Calculations on Cr1 Ga1 Ir2 O8 (Immm) with DFT (LDA) (remark: doubtful: it includes the strain energy of another functional's geometry) yield an excess enthalpy over a mechanical mixture of Cmmm IrGaO₄ and Cmmm IrCrO₄ of -5.677 meV/atom.